Calculated properties

| compound | symmetry | system | method | remark | result |
|---|---|---|---|---|---|
| 4H-silicon carbide | - | C-on-Si antisite next to substitutional vanadium on the Si site, 4H polytype, charge +1, on the Si site with 4 C at 1.88 to 1.89 Å and the Si site with 4 C at 1.89 to 1.90 Å, atom: V with 4 C at 1.91 to 1.97 Å, part of the defect | DFT-r2SCAN | - | V Bader charge q (ground state) 1.61 e |
| hafnium diboride | P6/mmm, #191 | vacancy-mediated vanadium diffusion, on Hf's site, paired with a vacancy of Hf | DFT-r2SCAN | - | Bader charge on V at the saddle point 1.03 e; m_V at the TS 0 Bohr magnetons; relaxation volume ΔV_rel at the transition state -1.5 Å³; minimum V-B distance at the transition state 2.33 Å; minimum V-Hf distance at the transition state 2.56 Å |
| Si(100)-(2×1), with one H on each dimer atom | - | V atom (in C6H14O3V; bonded to 3 O, and to Si of the surface) of the adsorbed product of the step Si-H* + VO(OiPr)3 → Si-VO(OiPr)2* + iPrOH, coverage 0.85 per nm² | r²SCAN on r²SCAN+rVV10 geometries | the product may have lower forms; less sure, as electrons probably drifted into a level that the hole pulls down | Bader charge of V with the core hole (hole charge included) 1.50 e; Bader electrons gained by the adsorbate upon core-hole creation (overestimates the charge transfer) 0.69 |
| substitutional V on the W site in amorphous W4N | - | mean over sites | DFT-r2SCAN | a learned potential made the glass | electrons lost by V according to Bader charge analysis 0.91 e; V_Bader(V) 10.4 Å³; atomic magnetic moment of V 0 Bohr magnetons; distance between V and the closest atom 2.28 Å |